## YLa4Mg3 (No. 123), strontium substitutional on lanthanum (SrLa) (13-fold site), on 1 of 16 sublattice sites
BEEF-vdW results
remark: doubtful: it includes the strain energy of another functional's geometry
substitutional energy: 0.43 eV

## LiH2OCl (Pmma), Se substituting for Cl, 1 in 8
HSE results
substitutional energy: 3.10 eV

## TiVMo2N4 (P3m1), Mn substituting for V, 1 in 4
GGA-PBEsol results
substitutional energy: 1.56 eV

## Mg3Y3Ir2Zn (P31m), Zr substituting for Y, 1 in 9
PET-OMat-S (machine-learned potential) results
substitutional energy: 0.37 eV

## CsSiTe3 (No. 9), iodine substitutional on tellurium (ITe) (site 2 of 6), on 1 of 24 sublattice sites
GGA-PBEsol results
substitutional energy: 0.11 eV

## Pt9Rh2Fe (No. 123), manganese substitutional on iron (MnFe), on 1 of 4 sublattice sites
r²SCAN results
substitutional energy: -0.83 eV

## primitive tetragonal Rh4YB4, carbon substitutional on boron (CB), on 1 of 16 sublattice sites
SevenNet-0 (machine-learned potential) results
substitutional energy: 1.73 eV

## ordered Ba0.5Sr0.25Ca0.25Te (No. 10), antimony substitutional on tellurium (SbTe) (next to 3 Ba, 2 Ca and 1 Sr), on 1 of 16 sublattice sites
SevenNet-l3i5 (machine-learned potential) results
substitutional energy: 1.93 eV

## V3Ta2TiC3 (No. 156), tungsten substitutional on vanadium (W_V) (site 1 of 3), on 1 of 12 sublattice sites
WC results
remark: doubtful: it includes the strain energy of another functional's geometry
substitutional energy: 0.29 eV

## ordered Sn0.5Ge0.5 (No. 8), arsenic substitutional on germanium (AsGe) (next to 2 Ge and 2 Sn), on 1 of 18 sublattice sites
LDA results
remark: doubtful: it includes the strain energy of another functional's geometry
substitutional energy: 0.22 eV

## Ni2CoTi (No. 123), aluminum substitutional on cobalt (AlCo), on 1 of 8 sublattice sites
PET-OMat-S (machine-learned potential) results
substitutional energy: -0.61 eV

## NbW2TiSe8 (No. 187), molybdenum substitutional on tungsten (MoW), on 1 of 8 sublattice sites
OFR2 results
remark: doubtful: it includes the strain energy of another functional's geometry
substitutional energy: -0.42 eV

## Al3Ru6NbTi2 (No. 164), manganese substitutional on niobium (MnNb), on 1 of 4 sublattice sites
r²SCAN results
substitutional energy: 0.89 eV

## InSr2KBr6 (No. 146), tellurium substitutional on bromine (TeBr) (site 1 of 2), on 1 of 18 sublattice sites
r²SCAN results
substitutional energy: 2.43 eV

## Ca3Al2P4 (C2/c), Ga substituting for Al, 1 in 8
r²SCAN results
substitutional energy: 0.65 eV

## chalcopyrite CuBSe2 (I-42d), Ta substituting for Cu, 1 in 8
PET-OMat-S (machine-learned potential) results
substitutional energy: 3.92 eV